DFT-HSE06 predicts that Cs2CdGeTe4 (space group C2/c) has a computed least direct gap of 1.31 eV and a computed band gap with spin-orbit coupling of 1.18 eV. DFT-r2SCAN gives delafossite silver aluminate (space group R-3m, rhombohedral) a density of 6.29 g/cm³, an energy above competing phases of -59 meV/atom and a cohesive energy of 5.22 eV/atom. DFT-r2SCAN predicts that InF3 (space group Cmcm) (temperature: 300) has a lattice thermal conductivity along c at 300 K by the Boltzmann equation in r2SCAN of 2.56 W/(m K). DFT-HSE06 predicts that Ba6Cu3Sn3SbSe16 (space group R3c, rhombohedral) has a computed least direct gap of 1.65 eV, a density of 5.18 g/cm³ and an energy above competing phases of 5 meV/atom. DFT-r2SCAN predicts that a (1 0 -1)-oriented Y4ZrRu2N surface (space group C2/c, monoclinic) has a work function of 2.78 eV. DFT-r2SCAN predicts that a (1 1 1)-oriented SrLaC4 surface (space group P2/c, monoclinic) has a work function of 2.70 eV. r2SCAN's bands fitted to HSE06's (with spin-orbit coupling) predicts that BaPdS2 (space group Cmcm, orthorhombic) has a band gap of the bands used, in HSE06 with spin-orbit coupling of 1.19 eV. DFT-r2SCAN predicts that CsSnBi (space group Cmc21, orthorhombic) has a lattice thermal conductivity in its best direction at 300 K by the Boltzmann equation in r2SCAN of 0.23 W/(m K). r2SCAN+rVV10, harmonic predicts that Sc2GeTe (space group R-3m, rhombohedral) (element: Ge) has a lowest optical phonon at Γ (negative if imaginary) by r2SCAN of 123 cm⁻¹, a highest phonon at Γ without the LO shift by r2SCAN of 259 cm⁻¹, a lowest phonon among the waves that double the cell (negative if imaginary) by r2SCAN of 78 cm⁻¹, a most imaginary phonon (negative, or 0 if there is none) by r2SCAN of 0 cm⁻¹, a top of the phonon spectrum by r2SCAN of 268 cm⁻¹ and a mean phonon frequency by r2SCAN of 165 cm⁻¹. DFT-PBEsol gives a (0 1 0)-oriented HfTa2Sb surface (space group Cmcm, orthorhombic) a work function of 3.46 eV. r2SCAN+rVV10 gives Na2Cu2SeS (space group Pmmn, orthorhombic) a shear modulus of 27 GPa and a Young's modulus of 70 GPa. Meep, on r2SCAN predicts that NbTc2N2 (space group R-3m) has a wire-grid extinction ratio at 365 nm of 34.9 dB and a wire-grid transmittance at 365 nm of 66 %. DFT-r2SCAN predicts that indium sulfide (In2S3) (space group Cm, monoclinic) has a density of 4.54 g/cm³, an energy above competing phases of 33 meV/atom and a cohesive energy of 3.47 eV/atom. In experiments on In2S3 (I41/amd), the density is 4.63 g/cm³ and the cohesive energy is 3.45 eV per atom (heats of formation). r2SCAN, harmonic predicts that tantalum carbide (TaC) (space group P63/mmc, hexagonal) has a lowest optical phonon at Γ (negative if imaginary) by r2SCAN of 46 cm⁻¹, a highest phonon at Γ without the LO shift by r2SCAN of 704 cm⁻¹, a lowest phonon among the waves that double the cell (negative if imaginary) by r2SCAN of 30 cm⁻¹, a most imaginary phonon (negative, or 0 if there is none) by r2SCAN of 0 cm⁻¹, a top of the phonon spectrum by r2SCAN of 704 cm⁻¹ and a mean phonon frequency by r2SCAN of 378 cm⁻¹. vdW-DF-cx predicts that PdPtSe2 (space group Pmmm, orthorhombic) has a net magnetic moment of 0.00 μB/atom. Meep, on r2SCAN with the gap of HSE06 predicts that Ru3OsGa4Al4 (space group C2) has a wire-grid extinction ratio at 365 nm of 46.6 dB. DFT-r2SCAN predicts that Pd8Ge (space group Cmmm) has a density of 11.06 g/cm³, an energy above competing phases of 26 meV/atom, a cohesive energy of 4.26 eV/atom and a states at Fermi level of 1.02 per eV per atom. DFT-r2SCAN predicts that ZrNb3O (space group P4/nmm, tetragonal) (spin-orbit: if heavy) has a logarithmic mean energy of the phonons that couple in r2SCAN, with any correction for spin-orbit coupling of 15.7 meV, a London penetration depth without defects of 48 nm, a coherence length without defects in r2SCAN, with any correction for spin-orbit coupling of 35 nm, a spread of the superconducting gap over the Fermi surface in r2SCAN, with any correction for spin-orbit coupling of 43 % and a product of λ and the phonons' mean square energy in r2SCAN, with any correction for spin-orbit coupling of 363 meV². r2SCAN+rVV10 gives a (1 1 2)-oriented Zn4Sb2Te3 surface (space group P-4m2, tetragonal) a surface energy of 0.49 J/m2. DFT-r2SCAN gives pyrite-type CdS2 (space group Pa-3) a formation energy of -0.49 eV/atom. r2SCAN+rVV10 predicts that a (0 0 1)-oriented Ca3PbSe4 surface (space group I4/mmm, tetragonal) has a surface energy of 0.50 J/m2. Boltzmann equation in PET-MAD, on a structure that the potential relaxed and DFT didn't gives BeSiP2 (space group Pmc21, orthorhombic) (temperature: 300) a mean lattice thermal conductivity at 300 K by the Boltzmann equation in a learned potential of 110.61 W/(m K), a lattice thermal conductivity in its best direction at 300 K by the Boltzmann equation in a learned potential of 136.91 W/(m K), a lattice thermal conductivity in its worst direction at 300 K by the Boltzmann equation in a learned potential of 96.72 W/(m K), a ratio of the best direction's lattice thermal conductivity to the worst's at 300 K by the Boltzmann equation in a learned potential of 1.42, a mean lattice thermal conductivity with one isotope of each element at 300 K by the Boltzmann equation in a learned potential of 113.05 W/(m K) and a mean width of the phonons, as a share of their frequency, at 300 K by the Boltzmann equation in a learned potential of 0.26 %. DFT-PBEsol gives a (1 0 1)-oriented Nd2BiO2 surface (space group I4/mmm, tetragonal) a surface energy of 0.81 J/m2. DFT-r2SCAN gives YSF (space group P-6m2) a net magnetic moment of 0.00 μB/atom.